| formula | symmetry | theory | result | expt. |
|---|---|---|---|---|
| BaGd₂NiO₅ | No. 71 | r2SCAN+U | density 7.73 g/cm³; energy above competing phases -1 meV/atom | - |
| RuIr2Te6 | C2/m | DFT (r2SCAN) | density 9.61 g/cm³; energy above competing phases 16 meV/atom; cohesive energy 4.14 eV/atom; states at Fermi level 0.14 per eV per atom | - |
| Tm2Hg | I4/mmm | r2SCAN+rVV10 | density 11.48 g/cm³; states at Fermi level 0.63 per eV per atom | - |
| SrMg₂Sb₂ | No. 164 | r2SCAN+rVV10 | density 4.20 g/cm³; energy above competing phases -121 meV/atom; cohesive energy 3.17 eV/atom | density 4.2 g/cm³ (Al2CaSi2 type, X-ray density) |
| Ag₂GeTe₂Se | No. 44 | DFT (r2SCAN) | density 5.87 g/cm³; energy above competing phases 45 meV/atom; cohesive energy 2.89 eV/atom; states at Fermi level 0.21 per eV per atom | - |
| Sr₃CaAu | No. 8 | DFT (r2SCAN) | density 3.89 g/cm³; energy above competing phases 16 meV/atom; cohesive energy 2.54 eV/atom; states at Fermi level 0.88 per eV per atom | - |
| Hf2S | Pnnm | DFT (r2SCAN) | density 12.01 g/cm³; energy above competing phases 95 meV/atom; cohesive energy 6.30 eV/atom; states at Fermi level 0.48 per eV per atom | Hf2S (P63/mmc): density 11 g/cm³ (x-ray) |
| Ca₃In₂O₆ | No. 26 | DFT (r2SCAN) | density 5.08 g/cm³; energy above competing phases 30 meV/atom; cohesive energy 5.14 eV/atom | - |
| silver metasilicate | No. 36 | DFT (r2SCAN) | density 5.86 g/cm³; energy above competing phases 54 meV/atom; cohesive energy 4.69 eV/atom | Ag2SiO3 (orthorhombic, P212121): density 6070 kg/m³ |
| rammelsbergite (NiAs2) | Pnnm | DFT (r2SCAN) | density 7.10 g/cm³; energy above competing phases -55 meV/atom; cohesive energy 3.73 eV/atom; states at Fermi level 0.39 per eV per atom | density 7.088 g/cm³ (rammelsbergite, 299 K, X-ray cell volume) |
| FeCo₅Ga₂ | No. 123 | revTPSS | density 9.15 g/cm³; states at Fermi level 0.66 per eV per atom | - |
| WFe₂ Laves phase | - | DFT (r2SCAN) | density 12.68 g/cm³; energy above competing phases 133 meV/atom; cohesive energy 5.63 eV/atom; states at Fermi level 0.66 per eV per atom | - |
| scheelite-type gadolinium vanadate | - | DFT (r2SCAN) | density 6.18 g/cm³; energy above competing phases 22 meV/atom; cohesive energy 6.57 eV/atom | GdVO4 (zircon, I41/amd): density 5.48 g/cm³ (single crystal) |
| CaY₂Se₃ | No. 164 | DFT (r2SCAN) | density 5.12 g/cm³; energy above competing phases -3 meV/atom; cohesive energy 5.11 eV/atom; states at Fermi level 0.31 per eV per atom | - |
| Sc2TiO5 | Cmc21 | r2SCAN+U | density 3.62 g/cm³; energy above competing phases -4 meV/atom | - |
| Ca₄Ru₆O₁₉ | No. 197 | DFT (r2SCAN) | density 4.85 g/cm³; energy above competing phases 80 meV/atom; cohesive energy 5.15 eV/atom | - |
| Co₂Ni | No. 62 | DFT (r2SCAN) | density 9.15 g/cm³; energy above competing phases 23 meV/atom; cohesive energy 4.70 eV/atom; states at Fermi level 0.84 per eV per atom | - |
| Cu₃AsTe₄ | No. 121 | r2SCAN+rVV10 | density 6.18 g/cm³; energy above competing phases 13 meV/atom; cohesive energy 3.22 eV/atom; states at Fermi level 0.28 per eV per atom | - |
| MgHg₂ZnSe₄ | No. 82 | r2SCAN+rVV10 | density 6.34 g/cm³; energy above competing phases 30 meV/atom; cohesive energy 2.65 eV/atom | - |
| Ag2ZnGeSeS3 | Cm | DFT (r2SCAN) | density 4.95 g/cm³; energy above competing phases 36 meV/atom; cohesive energy 3.24 eV/atom | - |
| As₂SO₆ | No. 18 | r2SCAN+D4 | density 3.63 g/cm³; energy above competing phases -28 meV/atom | - |
| Ti₄AlCO₂ | No. 194 | DFT (r2SCAN) | density 4.76 g/cm³; energy above competing phases 60 meV/atom; cohesive energy 6.20 eV/atom; states at Fermi level 0.54 per eV per atom | - |
| columbite manganese niobate | - | DFT (r2SCAN) | density 5.32 g/cm³; energy above competing phases -58 meV/atom; cohesive energy 6.44 eV/atom | density 5.28 g/cm³ (manganocolumbite) |
| Si₂Se | No. 63 | r2SCAN+D4 | density 3.26 g/cm³; energy above competing phases 53 meV/atom | - |
| zincblende gallium arsenide | - | r2SCAN+rVV10 | density 5.33 g/cm³; energy above competing phases -437 meV/atom; cohesive energy 3.48 eV/atom | density 5.32 g/cm³ (semi-insulating), cohesive energy 156 kcal/mol |
| KV3O7 | Pmmn | DFT (r2SCAN) | density 3.16 g/cm³; energy above competing phases 32 meV/atom | - |
| CdAlSbSe | Pmn21 | r2SCAN+rVV10 | density 4.95 g/cm³; energy above competing phases -12 meV/atom; cohesive energy 3.15 eV/atom | - |
| LiCa₃Ga₃ | No. 12 | DFT (PBEsol) | density 3.31 g/cm³; energy above competing phases 29 meV/atom; states at Fermi level 0.67 per eV per atom | - |
| Ho2Co12Si7 | P-6 | DFT (r2SCAN) | density 7.94 g/cm³; energy above competing phases 28 meV/atom; states at Fermi level 0.60 per eV per atom | - |
| In6S7 | P21/m | DFT (r2SCAN) | density 4.98 g/cm³; energy above competing phases 23 meV/atom; cohesive energy 3.40 eV/atom | - |
| LiLaTe₂ | No. 166 | DFT (r2SCAN) | density 5.18 g/cm³; energy above competing phases 23 meV/atom; cohesive energy 4.12 eV/atom | - |
| Nd₂Mo₃O₁₂ | No. 15 | hybrid DFT (HSE06) | density 5.11 g/cm³; energy above competing phases 21 meV/atom | density 5.14 g/cm³ |